Calculated properties

LDA + Kubo-Greenwood on PBEsol geometries run on Al in Fm-3m, randomly distributed substitutional Mg on Al sites, defect-to-lattice-site ratio 25.0:100, frozen ions, orientationally averaged finished: residual resistivity = 8.8 μΩ cm, residual resistivity per defect concentration = 0.35 μΩ cm per % of sites
r2SCAN meta-GGA run on H_i close to the Si(111)–Si3N4 boundary, depth of 0.6 Å in amorphous Si3N4 from interface 1, 1 N neighbor(s) in charge state +1, 1 Si neighbor(s) in charge state -1 (remark: one site in one model; a metastable level in HSE06; its rebonding leaves an atom further out short of a bond; the same calculation in HSE06 missed its lab check) finished: transition level above valence band of Si (0/-1) = 0.41 eV
LAK on r²SCAN geometries run on amorphous In-Ga-Zn oxide (In:Ga:Zn = 2:1:2), O atom (bonded to 1 In, 2 Ga and 1 Zn; 2.91 Å from the defect) at an O vacancy with one H 3.5 Å away (charge -1; as H on metal; the missing O was bonded to 1 In, 1 Ga and 1 Zn; the metals nearest to the vacant site are Zn at 1.7 Å, In at 1.9 Å, In at 2.4 Å, Zn at 3.3 Å and In at 3.4 Å) (remark: such values missed their lab check; a learned potential made the glass; it may ionize in a larger cell; metals trap two of the electrons, and in HSE06 such forms are almost never as stable as charge +1) finished: quadrupole coupling C_Q of ¹⁷O = 1.54 MHz
r2SCAN meta-GGA run on amorphous In-Ga-Zn oxide (In:Ga:Zn = 1:3:6), Ga atom (bonded to 4 O; 3.87 Å from the defect) at an O vacancy holding one H (charge -1; as H on metal; the missing O was bonded to 1 Ga and 2 Zn; nearest metals Ga at 1.8 Å, Zn at 1.9 Å, Zn at 2.5 Å, Ga at 2.9 Å and Zn at 3.4 Å) (remark: such values missed their lab check; a learned potential made the glass; it may ionize in a larger cell; metals trap two of the electrons, and in HSE06 such forms are almost never as stable as charge +1; the sign means little, as η is near 1) finished: quadrupole coupling C_Q of ⁷¹Ga = -14.9 MHz, field-gradient asymmetry η = 0.97
a mean-field microkinetic model on rev-vdW-DF2 (worse than guessing on published processes) run on thermal ALD growth of Rh on the Rh(100) surface by alternating pulses of (η5-C5H5)Rh(C2H4)2 and O3, doses: 10 Pa for 2 s then 100 Pa for 10 s, with 5 s purges (remark: this model missed its lab check; the precursor already loosens a ligand as it lands; the model has no sink for the precursor's carbon, so any that stays limits growth; no sign that the precursor is stable; saturation is unsure, as dense layers rebuild the surface; the precursor may go on decomposing, so the real window may end far lower; the film may be impure) finished: highest temperature of the ALD window (scanned from 50 to 400 °C) = 400 °C
RPBE-D3//r²SCAN+rVV10 run on F2 on a-HfO2 with 6.7 F per nm², molecular adsorption, coverage 0.84 nm⁻² (remark: not checked against measurements; partly dissociated, with a bond stretched by over 18%; one small patch, and a learned potential made the glass; the surface is metastable, as it has a lower form; at best metastable, as a reacted form is lower in r2SCAN+rVV10) finished: adsorption energy (negative if bound) = -0.30 eV
DFT (PBEsol) run on NbN in Fm-3m, (110)[1-10] shear at a constant hydrostatic pressure of 8 GPa, other stress components relaxed, stress and strain relative to the hydrostatic state (remark: not checked against measurements; in r2SCAN the structure is unstable, or nearly so, even before it's strained; earlier instabilities weren't tested) finished: ideal shear strength (first peak of the true stress) = 32.2 GPa, engineering shear strain at the peak stress = 17.5 %
HSE06 hybrid DFT run on InAlP2 in P-4m2, interstitial Ru, with the pure elements as reservoirs (remark: a lower state may be missing; a hybrid suits this metal reservoir poorly; not checked against measurements) finished: formation energy with Fermi level in mid gap = 2.30 eV, most stable charge with Fermi level in mid gap = 0.00 e, formation energy with Fermi level at valence band top (charge +2) = 0.71 eV, formation energy with Fermi level at valence band top (charge +1) = 1.24 eV, formation energy with Fermi level at valence band top (charge 0) = 2.30 eV, formation energy with Fermi level at valence band top (charge -1) = 4.21 eV
r²SCAN+rVV10 run on PH3 on GaN(0001) with 75% of the top-layer Ga atoms bonded to H, molecular adsorption, coverage 0.95 nm⁻² (remark: the slab has an unscreened polarization field) finished: deformation energy of the surface = 0.29 eV, deformation energy of the adsorbate = 0.17 eV, interaction energy of the deformed adsorbate and surface = -1.80 eV, nonlocal dispersion term of the adsorption energy = -0.22 eV, zero-point energy change on adsorption = 0.09 eV, highest harmonic wavenumber of the adsorbate = 2504 cm-1
r²SCAN on HSE06 geometries run on monoclinic ZrO2 in P21/c, Cr_Zr, charge +1, spin 1/2, about C1 symmetry, nucleus: Zr with 7 O at 2.06 to 2.31 Å, 3.33 Å from the atom with the most spin (remark: not checked against measurements) finished: quadrupole coupling eQVzz/h of ⁹¹Zr = -32.3 MHz
PBEsol on r²SCAN geometries run on Mo3Al in Pm-3n, Sb_Al, chemical potentials bounded by the elemental phases or spontaneous vacancy formation, competing compounds not considered (remark: not checked against measurements) finished: solution energy (Mo-rich, Sb from bulk Sb) = 0.10 eV, solution energy (Al-rich, Sb from bulk Sb) = 1.05 eV
rev-vdW-DF2 run on bilayer of GaSe-type GaInTe2 (Te-In-Ga-Te from the bottom) on GaSe-type GaInTe2 (Te-Ga-In-Te from the bottom) in AbbA BccB stacking, atomic planes listed from the bottom, A/B/C for anions and a/b/c for cations (remark: not checked against measurements) finished: electrostatic potential step (vacuum above minus below) = -35.7 mV, interlayer shear mode of rigid layers = 12.1 cm-1, interlayer breathing mode of rigid layers = 20.8 cm-1, mean electrostatic potential at the upper layer's atoms minus the lower's = -37.2 mV
r2SCAN meta-GGA run on C on Si's site with added H near the interface of SiO2 on the polar faces of 4H-SiC, 1.4 Å into the 4H-SiC from interface 2, the C face, (000-1), of 4H-SiC against SiO2 (remark: one site in one model; includes a wider rearrangement of the stack; not checked against measurements) finished: binding energy (positive if bound) relative to interstitial H 7.0 Å into the 4H-SiC (Fermi level at the VBM of 4H-SiC) = 1.31 eV
PBEsol on r²SCAN geometries run on AuAl2 in Fm-3m, Ti diffusion by exchange with a vacancy, Al-substitutional, in a pair with V_Al, rich limits at Δμi = 0 or zero vacancy formation energy, whichever is reached first, without other compounds (remark: the same calculation in r2SCAN missed its lab check; diffusion in real samples may be far faster) finished: activation energy of diffusion with equilibrium vacancies (Au-rich) = 2.25 eV, activation energy of diffusion with equilibrium vacancies (Al-rich) = 2.93 eV
DD-PBE0 on HSE06 geometries run on AlN, (Ga_Al–Li_Al) defect complex, charge -1, spin 1/2, about Cs symmetry, nucleus: Ga with 4 N at 1.92 to 1.97 Å, part of the defect, 1.93 Å from the atom with the most spin finished: quadrupole coupling eQVzz/h of ⁶⁹Ga = 17.7 MHz, net spin on the atom (in its Voronoi cell) = -0.006 electrons
r2SCAN meta-GGA run on VSi2 in P6222, diffusion of interstitial He, rate-limiting transition state for 3D diffusion, He with 1 V and 2 Si neighbors finished: shortest He-V distance = 1.62 Å, shortest He-Si distance = 1.92 Å, distance of He from the nearest ideal Si site = 1.48 Å, length of He's hop = 2.38 Å
r²SCAN + T-matrix and Boltzmann transport run on GaSb, Al_i, charge state +1, free-carrier scattering neglected (remark: this method missed its lab check on dopants that give free carriers; the defect's scattering is probably a little low) finished: threshold defect concentration (lowering the lattice thermal conductivity at 300 K by 10%) = 9.2e+18 cm⁻³, threshold defect concentration (lowering the lattice thermal conductivity at 300 K by 50%) = 1.5e+20 cm⁻³
PBEsol on r²SCAN geometries run on VN in P-6m2, Ir diffusion by exchange with a vacancy, replacing nitrogen, with a nitrogen-site vacancy as its partner (remark: not checked against measurements; may not be converged with the cell's size; the host rearranges differently round the pair and the lone vacancy) finished: solute-vacancy binding energy (positive if they attract) = 1.60 eV
rev-vdW-DF2 run on unmodified tantalum (110), ordered monolayer of the phosphonic acid C6H7O3P (R-PO(OH)2 → RPO3* + H2, R = phenyl), molecules packed at 4.35 per nm², 2 to a cell finished: mean number of bonds to the surface = 3 per molecule, mean bond length from the molecule's O to the surface's Ta = 2.06 Å
harmonic transition-state theory on RPBE//rev-vdW-DF2 run on reaction CH3OH* → CH3O* + H* on Ru(0001) precovered with 1.3 DMPD per nm², 1.59 nm² cell, dmpd: 2,4-dimethylpentadienyl (remark: any barrier to entering the layer is left out) finished: log10 of the reaction probability per collision from the gas (300 °C, if the layer doesn't block it) = -8.3
PBEsol on HSE06 geometries run on Al0.25Ga0.75N with Si3N4 films on its polar faces, N vacancy (charge +1; 5.8 Å into the Al0.25Ga0.75N from the interface at the N face (000-1) of Al0.25Ga0.75N; nearest its centre are Ga at 1.9 Å, Ga at 1.9 Å and Al at 2.0 Å) in a stack (remark: atoms' shifts narrowly missed their lab check; one small model of the interface) finished: initial-state Ga 2p binding-energy shift caused by the defect (mean over 2 atoms 1.9 Å from the defect's centre) = 0.62 eV, initial-state Al 2p binding-energy shift caused by the defect (one atom 2.0 Å from the defect's centre) = 0.95 eV, initial-state Al 2p binding-energy shift caused by the defect (one atom 2.6 Å from the defect's centre) = 0.48 eV, initial-state N 1s binding-energy shift caused by the defect (mean over 4 atoms 3.1 Å from the defect's centre, the lower in value of 2 sorts there) = 0.36 eV, initial-state N 1s binding-energy shift caused by the defect (mean over 3 atoms 3.1 Å from the defect's centre, the higher in value of 2 sorts there) = 0.43 eV, initial-state N 1s binding-energy shift caused by the defect (mean over 2 atoms 3.2 Å from the defect's centre, the 3rd highest in value of 3 sorts there) = 0.28 eV
RPBE run on Nb adatom at a close-packed Cu(100) step (remark: the same calculation in r2SCAN+rVV10 missed its lab check on barriers; the adatom is metastable, as it's lower once it enters or rearranges the surface; functionals disagree on its spin) finished: hopping barrier on the upper terrace = 0.543 eV, hopping barrier along the step's foot = 0.303 eV, barrier for descending the step by a hop, from its upper edge = 1.094 eV, Ehrlich-Schwoebel barrier by a hop (descent saddle less terrace saddle) = 0.634 eV, barrier for descending the step by exchange, from its upper edge = 0.290 eV, Ehrlich-Schwoebel barrier by exchange (descent saddle less terrace saddle) = -0.170 eV
HSE06 (partly with r²SCAN force constants) + T-matrix run on zinc-blende GeSi, Be_Ge, ordered model, q = -2 (remark: not checked against measurements; from a small supercell, whose images affect the defect strongly; the real, disordered material conducts heat much less well) finished: lowest resonant phonon-scattering frequency (sharp or broad, from the scattering phase shifts) = 4.8 THz
HSE06 ΔSCF on r²SCAN+rVV10 geometries run on dehydrated amorphous SiO2 with strained, exposed Si sites and 1.4 free OH/nm², C atom (bonded to 2 H, N and C; one of 4 alike) of intact adsorbed Zr(NEtMe)4, adsorbed at an areal density of 0.69/nm² (remark: its lab check passed, but had no case like this; one small patch, and a learned potential made the glass; the surface is metastable, as it has a lower form; at best metastable, as a reacted form is lower) finished: core-level C 1s binding energy (from the vacuum level of the adsorbate-free surface, calibrated to one measured line) = 291.22 eV
RPBE at r²SCAN's lattice run on bixbyite In2O3, (C_O–Sn_In) defect complex, charge state 0, C1 symmetry finished: bond length C-Sn (at the defect) = 2.115 Å
PBEsol on r²SCAN+rVV10 geometries run on shorted FeCAP made of (001)-oriented Pca21 Hf0.5Zr0.5O2 and (100)-oriented, oxygen-terminated RuO2 electrodes, 8 cation planes thick, ordered alloy, rutile RuO2 strained to fit the film, abrupt single-domain model, polarization counted from cubic fluorite, with 1 O removed for each outermost cation at its top interface, polarized toward the top interface (remark: not checked against measurements; an electrode reconstructed) finished: out-of-plane electric field in the film (negative if it opposes the polarization) = -5.7 MV/cm
r2SCAN meta-GGA run on MoP in P-6m2, Si migration by the vacancy mechanism, on Mo's site, paired with a vacancy of Mo (remark: a structure wasn't relaxed in its final electronic state) finished: Bader charge of Si (at the transition state) = 1.17 e, magnetic moment of Si (at the transition state) = 0.03 μB, relaxation volume (at the transition state) = 9.1 Å³, shortest Si-P distance (at the transition state) = 2.20 Å, shortest Si-Mo distance (at the transition state) = 2.39 Å
DFT (PBEsol) run on planar-constrained hexagonal h-AlN with 8.33% of the cations replaced by Be and 8.33% by Sn, cell and ions relaxed to zero stress, single Al40Be4Sn4N48 SQS cell (remark: not checked against measurements) finished: energy relative to the wurtzite phase = 224.8 meV per formula unit
r²SCAN-D4/SMD//B3LYP-D4 run on hydrolysis of the Si-Si bond in SiF3-SiH2SiH3 (a cluster model of silicon) in aqueous solution, +3 explicit H2O, pure H2O, associative (remark: this method missed its lab check) finished: Gibbs energy barrier at 25 °C (largest rise from the reactants or any minimum reached first) = 74.8 kJ/mol, log10 of the Eyring rate per bond in s⁻¹ (25 °C, in pure water) = -0.3
PBEsol ΔSCF on r²SCAN+rVV10 geometries run on Co(0001) (clean surface), Si atom (in SiH; bonded to H, and to 3 Co of the surface) of the adsorbed product of the step SiH3* → SiH2* + H* (earlier: SiH4 dissociates at its bond to H), adsorbed at an areal density of 1.19/nm² (remark: not checked against measurements; the product may have lower forms) finished: core-level Si 2p3/2 binding-energy shift (relative to Si bonded to 4 H in gaseous SiH4, after adding the adsorbate-free surface's work function) = -2.55 eV
HISS run on HfZrO4 in Pc, (Mg_Hf–V_O) defect complex, O site, 2 Hf + 2 Zr neighbours at a mean 2.19 Å, net moment 1 μB at charge -1 and 0 μB at charge -2, metastable form at charge -1 (remark: such values missed their lab check) finished: relaxation energy (charge -1, from the geometry of charge -2) = 1.01 eV, Huang Rhys factor (charge -1, from the geometry of charge -2) = 26, effective phonon energy (charge -1, along the -1/-2 configuration coordinate) = 32 meV, relaxation energy (charge -2, from the geometry of charge -1) = 0.96 eV, Huang Rhys factor (charge -2, from the geometry of charge -1) = 25, effective phonon energy (charge -2, along the -1/-2 configuration coordinate) = 32 meV
RPBE//r²SCAN+rVV10 run on Cl-covered Au(111) at a coverage of 1.1 Cl atoms/nm², starting from the clean surface, removal of one surface atom as Au(g), 0.87 nm² supercell (remark: not checked against measurements; an upper bound) finished: removal energy (at the easiest site found, with any ligands taken from the surface) = 2.65 eV